DFT results

PBEsol ΔSCF on r²SCAN+rVV10 geometries predicts that an N atom (in C6H18N3Zr; bonded to 2 C and Zr) of the adsorbed product of the step O-H* + Zr(NMe2)4 → O-Zr(NMe2)3* + HNMe2 on TiO2(001) (anatase, hydroxylated, terminal OH at 4.7 nm⁻²) (coverage = 0.78/nm2) (remark: not checked against measurements; the real surface's full reconstruction is left out; the product may have lower forms) has a N 1s binding energy shift with respect to N bound to 2 C and one Zr in gas-phase TDMAZr of 0.16 eV.
PBEsol on HSE06 geometries predicts that the Ru interstitial in 4H-SiC (P6_3mc) (4H polytype, charge -1, spin 1/2, about C1 symmetry, nucleus: Ru with 4 C at 2.00 to 2.17 Å and 6 Si at 2.16 to 2.48 Å, part of the defect and with the most spin) (remark: transition-metal guests' couplings missed their lab check; the orbital term is left out, and may be large) has an isotropic hyperfine coupling constant a_iso for ruthenium-101 of 22.5 MHz and an axial component b of the ¹⁰¹Ru hyperfine tensor (A∥ = A_iso + 2b) of -13.7 MHz.
harmonic transition-state theory on RPBE//rev-vdW-DF2 gives the step Al(CH3)2Cl* → Al(CH3)Cl* + CH3* on the (001) surface of η2-CuAl (b < c < a) with Al/Cu termination a log10(k_1/s⁻¹), forward step, T = 200 °C of 6.7, a log10(k_1/s⁻¹), forward step, T = 300 °C of 7.8, a log10(k_1/s⁻¹), forward step, T = 400 °C of 8.5, a log10 of the backward rate constant in site⁻¹ s⁻¹ at 300 °C and unit coverages of 5.3 and a log10 of the reaction probability per incident gas molecule at 300 °C of -4.1.
HSE06 on r²SCAN geometries gives an O atom (bonded to 2 In and 1 Ga; to 3 In without the defect; 2.90 Å from the defect) at interstitial H (charge -1; as a hydroxyl; nearest metals Ga at 2.4 Å, In at 2.5 Å, In at 2.6 Å, In at 2.6 Å and In at 2.9 Å) in amorphous InGaO_x (In/Ga = 2/1) (remark: such values missed their lab check; a learned potential made the glass; it may ionize in a larger cell; metals trap two of the electrons, and in HSE06 such forms are almost never as stable as charge +1) an oxygen-17 quadrupolar coupling C_Q of 5.62 MHz.